DFT results

According to HSE06 hybrid DFT, a neutral Zr-on-Ni antisite in ZrNiSi [Pnma] (24-atom cell) has a density of states within about 0.4 eV of the Fermi level of 0.387 states/eV per atom.

At the GGA-PBEsol level, AlGa4Zn3Ca2 [P-4m2] (remark: doubtful) shows a density of states within about 0.4 eV of the Fermi level of 0.296 states/eV per atom.

According to SG4, MoVW2S2Te5Se [P1] has a density of states within about 0.4 eV of the Fermi level of 0.444 states/eV per atom.

At the r2SCAN meta-GGA level, a neutral Ag-on-Pd antisite in Mg4RhPd2Ag [R-3m] (32-atom cell) shows a density of states within about 0.4 eV of the Fermi level of 0.384 states/eV per atom.

At the HISS level, neutral Mg on the Rh site (Mg_{Rh}) (14-fold site) in Rh4Zr3Mg [R-3m] (32-atom cell) shows a density of states within about 0.4 eV of the Fermi level of 0.523 states/eV per atom.

According to r2SCAN meta-GGA, a neutral Cu monovacancy (V_{Cu}) (next to 8 Pd) in Cu5Pd6Ge [Immm] (24-atom cell) has a density of states within about 0.4 eV of the Fermi level of 0.278 states/eV per atom.

According to HSE06 hybrid DFT, Cd substituting for Ga in Ba5Ga2Al3Sn [P-6m2] (12.5% Cd) (remark: doubtful) has a density of states within about 0.4 eV of the Fermi level of 0.266 states/eV per atom.

At the GGA-PBEsol level, a neutral Sn vacancy (site 1 of 6) in Sn3Si2 [Cm] (30-atom cell) shows a density of states within about 0.4 eV of the Fermi level of 0.244 states/eV per atom.